Ag1 Au5 (space group #189), (10-10) facet, 12.9 Å thick by r²SCAN → surface energy σ 1.07 J/m^2
Al1 B1 In1 La1 Ru2 (space group #99) by PBEsol+DMFT → maximum PM-phase persistent d-shell moment 0.045 μB, maximum equal-time d-shell moment 1.462 μB, mass enhancement m*/m 1.085
Al3 Nb2 Ru1 (space group #194) by GGA-PBEsol → B<sub>0</sub> 178 GPa
Mo2 Nb1 V6 (space group #12), (001) facet, 8.7 Å thick by r2SCAN+D3(BJ)-ATM+SOC → D(E) averaged from about 0.2 eV below to about 0.2 eV above E<sub>F</sub> 1.310 states/eV per atom
Cd4 S5 Te1 Zn2 (space group #1) by B3LYP → calculated widest gap in the density of states around E<sub>F</sub> 1.501 eV, calculated HOMO-LUMO energy gap ΔE<sub>HL</sub> 1.501 eV
Cu8 Sc1 Sn3 (space group #156), neutral V<sub>Cu</sub> (site 4 of 4), 36-site supercell, all Δμ = 0 relative to the elemental phases by GGA-PBEsol → formation enthalpy 0.81 eV
rock-salt SrPo by M06-2X → calculated widest gap in the density of states around E<sub>F</sub> 4.537 eV, calculated HOMO-LUMO energy gap ΔE<sub>HL</sub> 4.537 eV
Ag1 Al3 Cu1 Sc1 (space group #194) by HSE → D(E) averaged from about 0.4 eV below to about 0.4 eV above E<sub>F</sub> 0.209 states/eV per atom
HfTiGe2O8 (space group Cm), neutral Ti-on-Ge antisite (site 2 of 2), 36-atom cell, from the pure elements by GGA-PBEsol → formation enthalpy -4.37 eV
In2Al8As5Sb5 (space group P1), Sn substituting for In (next to 3 As and 1 Sb), 1 in 4 by HSE (remark: doubtful: the k-mesh, or the interpolation on it, may be too coarse) → calculated widest gap in the density of states around E<sub>F</sub> 0.940 eV
Ba1 In2 S2 Se2 (space group #66), N<sub>S</sub>, 1/8 substitution by HSE → calculated widest gap in the density of states around E<sub>F</sub> 2.024 eV, calculated HOMO-LUMO energy gap ΔE<sub>HL</sub> 2.024 eV, cell spin magnetic moment 1 μB, largest atomic spin magnetic moment 0.770 μB
Cr2 Rh3 Zn1 (space group #123), (101) facet, 11.3 Å thick by v2-sregTM (remark: doubtful) → calculated E<sub>g</sub> 0.00 eV
Mo2SeTe3 (space group P2/m), I substituting for Se, 1 in 4 by TASK → calculated widest gap in the density of states around E<sub>F</sub> 0.579 eV, calculated HOMO-LUMO energy gap ΔE<sub>HL</sub> 0.000 eV
Bi1 Cu1 Yb1 (space group #186), (10-10) facet, 15.9 Å thick by r²SCAN → mean NN distance 2.785 angstrom, z<sub>max</sub> − z<sub>min</sub> of the slab's atomic positions 14.89 angstrom, minimum atomic pair distance r<sub>min</sub> 2.637 angstrom
Nb3 Ru4 Ta1 (space group #123), (110) facet, 4.3 Å thick by GGA-PBEsol → surface energy σ 2.51 J/m^2
Ba1 F6 V1 (space group #166), (11-20) facet, 7.4 Å thick by HISS (remark: doubtful: it includes the strain energy of another functional's geometry) → surface energy σ 0.19 J/m^2